r²SCAN predicts that kappa-phase Hf<sub>9</sub>Mo<sub>4</sub>P has a density of states at the Fermi level of 0.57 per eV per atom.